Computed values

PBEsol run on tetragonal Ta3Pd7Au2 (space group I4/mmm) finished: DOS within ~0.4 eV of E_F = 0.472 states/eV per atom
optB88-vdW run on triclinic Ti2Sn3SSe9 (space group P1), point defect Va_Sn^0 (site 2 of 3), 30-atom simulation cell finished: DOS within ~0.4 eV of E_F = 0.426 states/eV per atom
HSE06 run on orthorhombic Ca5InSi2 (space group Fmmm) finished: DOS within ~0.4 eV of E_F = 0.465 states/eV per atom
HSE06 run on trigonal RhAl6Ge2 (space group P31m) finished: DOS within ~0.4 eV of E_F = 0.177 states/eV per atom
LDA run on Zr2TaSe6, point defect Va_Ta^0 in a sheet, 36-atom simulation cell finished: DOS within ~0.4 eV of E_F = 0.253 states/eV per atom
PBEsol run on YScPt4Al2 (space group P-6m2), neutral Pt vacancy (next to 3 Al, 4 Pt, 3 Sc and 1 Y), 32-atom cell finished: DOS within ~0.4 eV of E_F = 0.518 states/eV per atom
MS1 run on cubic Ta2WMo (space group Fm-3m), point defect Mn_Mo, 1 out of 8 finished: DOS within ~0.4 eV of E_F = 0.698 states/eV per atom
HSE06 run on triclinic LaFeAl11 (space group P-1), point defect H_i^0, 26-atom simulation cell finished: DOS within ~0.4 eV of E_F = 0.348 states/eV per atom
HSE06 run on tetragonal ZrCuGeAs (space group P4/nmm), point defect Si_Ge, 25% Si-doped finished: DOS within ~0.4 eV of E_F = 0.160 states/eV per atom
r2SCAN run on monoclinic In4GaTe3Se2 (space group Cm) finished: DOS within ~0.4 eV of E_F = 0.402 states/eV per atom
r2SCAN run on rhombohedral LaRuPd2Al4 (space group R-3m), point defect Pd_Al^0 (13-fold site), 32-atom simulation cell finished: DOS within ~0.4 eV of E_F = 0.401 states/eV per atom
r2SCAN run on rhombohedral Hf2RhAl3 (space group R-3m) finished: DOS within ~0.4 eV of E_F = 0.685 states/eV per atom
r2SCAN run on MnMoP2 (space group P63/mmc) finished: DOS within ~0.4 eV of E_F = 0.486 states/eV per atom, spin polarization ratio near the Fermi energy = -32.53 %, largest local magnetic moment (spin contribution) = 2.555 Bohr magnetons
r2SCAN run on V8W (space group I4/mmm), Mn substituting for V (14-fold site), 1 in 24 finished: DOS within ~0.4 eV of E_F = 1.322 states/eV per atom
r2SCAN+rVV10 run on TiCo7 (space group Fm-3m), neutral Ti vacancy, 32-atom cell (remark: doubtful) finished: DOS within ~0.4 eV of E_F = 0.752 states/eV per atom, spin polarization ratio near the Fermi energy = -62.08 %, net μ_spin per cell = 45.03 Bohr magnetons, largest local magnetic moment (spin contribution) = 2.018 Bohr magnetons
LDA run on TiCuAl6 (space group P4/mmm) finished: DOS within ~0.4 eV of E_F = 0.513 states/eV per atom